Computed values

Q: What does MACE-MPA-0 (machine-learned potential) give for Mn₆ZnSnC₂ (space group No. 123) (uniaxial strain ε = +2.4% along [100])?
A: The volume is 12.1 Å³/atom.